Computed values

Si dangling bond (backed by two O and one Ge) near the interface of SiO2 on Ge(001), 1.1 Å into the amorphous SiO2 from interface 2 by HISS (remark: one site in one model; shallow levels aren't counted) -> stable charge q for EV ≤ EF ≤ EC of Ge 1 e
a Ge dangling bond (backed by two Ge and one O) with added F near the interface of Al2O3 on Ge(001), 0.8 Å into the Ge from interface 1, the upper (001) face of Ge against Al2O3 by HISS (remark: one site in one model; shallow levels aren't counted; a lower structure may be missing; the passivant also bonds to other atoms) -> stable charge q for EV ≤ EF ≤ EC of Ge 0.00 e